Calculated properties

Calculations on Al4Ga3Sb7 (space group R3m, rhombohedral) with PET-MAD-S 1.6+D3(BJ) (machine-learned potential) yield a ΔE_f of -0.22 eV/atom.
With DFT (PBEsol), we obtain for Cs3S3Sb (space group R3m, rhombohedral) a ΔE_f of -0.97 eV/atom.